With PBEsol, we obtain for Rh self-diffusion along the symmetric Σ5 [001] tilt boundary with (310) boundary plane in fcc Rh (remark: the same calculation in r2SCAN missed its lab check) a sum of migration energy along [001] and any defect formation energy of 1.44 eV, a sum of migration energy along [1-30] and any defect formation energy of 1.43 eV and an activation energy in the easiest direction minus the bulk value of -2.64 eV.

With r2SCAN, we obtain for Pt migration along the Σ5 (310)[001] symmetric tilt grain boundary in fcc Cu (remark: this method missed its lab check) a sum of migration energy along [001] and any defect formation energy of 1.39 eV, a sum of migration energy along [1-30] and any defect formation energy of 1.49 eV, an activation energy in the easiest direction minus the bulk value of -0.92 eV and a Q_gb,min − Q_bulk + E_seg of -1.29 eV.